α-Al2O3 [R-3c]; r2SCAN+rVV10; Wad on Ni(111) (r²SCAN+rVV10): 1.68 J/m²